Calculated properties

Zr₆O₁₁ (space group #25) by DFT (r2SCAN) => mean on site force constant (Zr) 294 N/m, mean on site force constant (O) 209 N/m
C-type neodymium(III) oxide, at 300 K by DFT (r2SCAN) => cubic forces at classical thermal displacements percent of harmonic 15, four phonon percent of heat carrying phonons scattering 3, tunnelling percent of conductivity 7
copper(III) oxide (Cu₂O₃) (space group #167) by r²SCAN and PBEsol+U => static permittivity 55.1
scheelite-type BiLiF₄, electron carriers by r²SCAN with spin–orbit coupling (remark: The electrons are so heavy that they may hop rather than move in bands, which the calculation assumes) => highest power factor over relaxation time (300 K) 15 ×10¹⁰ W/(m K² s), highest power factor over relaxation time (600 K) 16 ×10¹⁰ W/(m K² s), highest power factor over relaxation time (900 K) 15 ×10¹⁰ W/(m K² s)
Mg₂BaLi₂Si₂ (space group #166), magnesium 2p core state, reference: magnesium, in space group 194 by DFT (r2SCAN) => binding energy from the Fermi level 49.67 eV, binding energy shift 0.17 eV, initial state part of the shift -0.33 eV, screening part of the shift 0.50 eV
NbEuNaKO₅ (space group #129) by DFT (r2SCAN) => rms displacement at 298 K (Nb, c) 0.068 Å, rms displacement at 298 K (Nb, perpendicular to c) 0.072 Å, rms displacement at 298 K (O, c) 0.114 Å, rms displacement at 298 K (O, perpendicular to c) 0.093 Å
Ni(NO₃)₂·2H₂O (space group #14) by r²SCAN+U+rVV10 and HSE06 => electronic permittivity 2.58, ionic permittivity 2.35, refractive index 1.60, birefringence 0.157, reflectance below the gap 0.054, electronic polarisability 11.2 Å³ per formula unit
praseodymium pentaphosphide (PrP₅) (space group #11) by DFT (r2SCAN) => highest polar longitudinal frequency 478 cm-1